Within r2SCAN+rVV10 with HSE06 band edges, the monolayer tungsten diselenide/silver(111) interface (remark: this method failed a lab check: a barrier's change between two contacts, against spectra) is found to have a ΦBn of 0.518 eV and a ΦBp of 1.23 eV.
an Yb3Si5/beryllium telluride (001) stack was studied in r2SCAN with HSE06 band edges (remark: this method failed a lab check: a barrier's change between two contacts on one III–V crystal; this method failed a lab check: a barrier's change between two nitrides or other such compounds on Si or Ge), where its ΦBn equals 1.43 eV and its ΦBp equals 0.979 eV.
Within r2SCAN+rVV10 with HSE06 band edges, the hexagonal molybdenum monocarbide (10-10)/cubic barium stannate (100) interface (remark: this method failed a lab check: a barrier's change between two metals on one substrate) is found to have a ΦBn of -0.121 eV and a ΦBp of 2.71 eV.
tantalum(110) deposited on rock salt-type magnesium oxide (001) was studied in r2SCAN+rVV10 with HSE06 band edges, where its ΦBn equals 2.74 eV.
the monolayer tin monosulfide/titanium disulfide interface was studied in r2SCAN+rVV10 with HSE06 band edges (remark: this method failed a lab check: a barrier's change between two contacts, against spectra), where its ΦBn equals 1.91 eV and its ΦBp equals 0.230 eV.
Within r2SCAN+rVV10 with HSE06 band edges, platinum(001) deposited on olivine-type magnesium orthosilicate (100) is found to have a ΦBn of 4.18 eV.
Within r2SCAN+rVV10 with HSE06 band edges, the trigonal hafnium ditelluride (0001)/cubic lithium telluride (111) interface (remark: this method failed a lab check: a barrier's change between two metals on one substrate) is found to have a ΦBn of 2.86 eV and a ΦBp of 0.0587 eV.
the cubic vanadium dihydride (111)/antifluorite potassium telluride (111) interface was studied in r2SCAN+rVV10 with HSE06 band edges (remark: this method failed a lab check: a barrier's change between two metals on one substrate), where its ΦBn equals 1.06 eV and its ΦBp equals 1.72 eV.
the α-W(110)/cubic strontium titanate (110) interface was studied in r2SCAN+rVV10 with HSE06 band edges (remark: this method failed a lab check: a barrier's change between two metals on one substrate), where its ΦBn equals 0.138 eV and its ΦBp equals 3.20 eV.
Cmcm CaTi2O4(001) on F-43m BAs(100) was studied in r2SCAN+rVV10 with HSE06 band edges (remark: this method failed a lab check: a barrier's change between two metals on one substrate), where its ΦBn equals 1.57 eV and its ΦBp equals 0.184 eV.
Within r2SCAN+rVV10 with HSE06 band edges, the bcc vanadium(110)/cubic zinc sulfide (110) interface (remark: this method failed a lab check: a barrier's change between two metals on one substrate) is found to have a ΦBn of 0.943 eV and a ΦBp of 2.46 eV.
a vanadium disilicide/beryllium telluride (001) stack was studied in r2SCAN with HSE06 band edges (remark: this method failed a lab check: a barrier's change between two contacts on one III–V crystal; this method failed a lab check: a barrier's change between two nitrides or other such compounds on Si or Ge), where its ΦBn equals 1.65 eV and its ΦBp equals 0.760 eV.
the hexagonal AuSn(10-10)/hexagonal tungsten disulfide (0001) interface was studied in r2SCAN+rVV10 with HSE06 band edges (remark: this method failed a lab check: a barrier's change between two metals on one substrate), where its ΦBn equals 0.542 eV and its ΦBp equals 0.962 eV.
Within r2SCAN+rVV10 with HSE06 band edges, Pm-3m ThRh3(100) on Fm-3m BaO(100) (remark: this method failed a lab check: a barrier's change between two metals on one substrate) is found to have a ΦBn of 0.108 eV and a ΦBp of 3.12 eV.
the orthorhombic Cu3Sn(100)/cubic lithium antimonide (111) interface was studied in r2SCAN+rVV10 with HSE06 band edges (remark: this method failed a lab check: a barrier's change between two metals on one substrate), where its ΦBn equals 1.03 eV and its ΦBp equals -0.00448 eV.
Within r2SCAN+rVV10 with HSE06 band edges, rhodium(001) deposited on wurtzite-type beryllium oxide (11−20) is found to have a ΦBn of 5.48 eV.
the cubic yttrium dodecaboride (111)/cubic magnesium germanide (111) interface was studied in r2SCAN+rVV10 with HSE06 band edges (remark: this method failed a lab check: a barrier's change between two metals on one substrate), where its ΦBn equals 0.385 eV and its ΦBp equals 0.0359 eV.
Within r2SCAN+rVV10 with HSE06 band edges, P-3m1 TiSe2(0001) on P42/nmc ZrO2(101) (remark: this method failed a lab check: a barrier's change between two metals on one substrate) is found to have a ΦBn of 3.52 eV and a ΦBp of 2.17 eV.
Within r2SCAN+rVV10 with HSE06 band edges, the tantalum nitride (11-20) (P-62m)/monoclinic gallium oxide (100) interface (remark: this method failed a lab check: a barrier's change between two metals on one substrate) is found to have a ΦBn of 1.11 eV and a ΦBp of 3.06 eV.
Within r2SCAN+rVV10 with HSE06 band edges, the hexagonal Hf3Al3C5(0001)/cubic calcium sulfide (100) interface (remark: this method failed a lab check: a barrier's change between two metals on one substrate) is found to have a ΦBn of 0.257 eV and a ΦBp of 3.14 eV.
Within r2SCAN with HSE06 band edges, a Hf3Si2/cadmium sulfide (0001) stack (remark: this method failed a lab check: a barrier's change between two contacts on one III–V crystal; this method failed a lab check: a barrier's change between two nitrides or other such compounds on Si or Ge) is found to have a ΦBn of -0.220 eV and a ΦBp of 2.38 eV.
the hexagonal niobium diselenide (0001)/cubic zinc selenide (100) interface was studied in r2SCAN+rVV10 with HSE06 band edges (remark: this method failed a lab check: a barrier's change between two metals on one substrate), where its ΦBn equals 2.17 eV and its ΦBp equals 0.170 eV.
gold(111) deposited on Pb-ended tetragonal perovskite-type lead titanate (100) was studied in r2SCAN+rVV10 with HSE06 band edges, where its ΦBn equals 2.11 eV.
Within r2SCAN+rVV10 with HSE06 band edges, the face-centered cubic silver(100)/cubic copper(I) iodide (110) interface (remark: this method failed a lab check: a barrier's change between two metals on one substrate) is found to have a ΦBn of 1.59 eV and a ΦBp of 0.967 eV.